Computed values

Compound & Symmetry & Case & Theory & Remark & Result & lab value \\
\hline
titanium(IV) oxide (TiO$_{2}$) & C2/m & - & r2SCAN+U & - & density ρ 3.64 g/cm3; energy above the lowest-energy combination of other phases 44 meV atom⁻¹ & TiO2 (phase not stated): density = 4.26 g/cm³ \\
Cu3Al2 & Cmcm & slab: large & r²SCAN & −1.23 eV on another face & r²SCAN adsorption energy of Cl -0.94 eV & - \\
YHg$_{2}$Te$_{4}$ & R$\bar{3}$m & - & r2SCAN+rVV10 & - & magnetic moment per atom 0.00 Bohr magnetons per atom & - \\
SbB$_{3}$O$_{6}$ & P2$_{1}$2$_{1}$2$_{1}$ & - & HSE06 & - & theoretical minimum direct band gap 5.72 eV & - \\